* LuNiSn2 (100) surface (Pnma): RPBE adsorption energy of C by RPBE 2.40 eV, adsorption energy of CH3 by RPBE 0.66 eV, adsorption energy of C less that of CH3 by RPBE 1.74 eV
* Lu7AgGe4O20 (P1): r²SCAN bulk modulus 92 GPa
* ZrIr2Pd2 (Cmmm): r²SCAN (remark: with spin-orbit coupling) energy above competing phases 32 meV/atom
* WNiB (C2/m): r²SCAN net moment 0.00 μB/atom
* SrHf15O31 (P1): HSE06 computed band gap with spin-orbit coupling 4.80 eV
* Sc8Ag4Ga3Sn (P4/mmm): r²SCAN bulk modulus 87 GPa
* Rb2TiO3 (P-1): r²SCAN volume 20.2 Å³/atom
* Ca2OsO6 (P42/mnm): r²SCAN computed band gap 1.17 eV
* RbSr2GdSn12O16 (P3): HSE06 computed least direct gap 2.50 eV
* Na3Cu4O8 (20-1) surface (P-1): r²SCAN work function 5.72 eV
* Hf3Pd2Te (I4/mmm): r²SCAN density 10.35 g/cm³, energy above competing phases 183 meV/atom, cohesive energy 5.47 eV/atom, states at Fermi level 0.57 per eV per atom
* MgZnGeSeBrCl3 (Pm): r²SCAN volume 27.1 Å³/atom